DFT results

According to r2SCAN+D3(BJ), MgZr3C2 in P63/mmc, #194 has a mean density of states in a window of roughly ±0.4 eV centred on E_F of 0.516 states/eV per atom.
According to DFT (LDA), LaScNiP2 in P63mc, #186 (remark: doubtful: the average over energy may be far from the value at the Fermi level itself, and can even change the other way) has a mean density of states in a window of roughly ±0.4 eV centred on E_F of 0.272 states/eV per atom.